Calculated properties

With HSE06 ΔSCF on r2SCAN+rVV10 geometries, we obtain for a surface N atom (bonded to 3 Si; 2.0 Å below the adsorbate-free surface's top heavy atom) beside reacted GaMe3 (split into CH3Ga (on N) and 2 × CH3 (on Si)) on β-Si3N4 (10-10) surface without adsorbates (coverage 0.76 per nm²) (remark: its lab check passed, but had no case like this; other products may be lower) a core-level N 1s binding energy (from the vacuum level of the adsorbate-free surface, calibrated to one measured line) of 403.46 eV and a core-level N 1s binding-energy shift (relative to the substrate's own line) of -0.13 eV.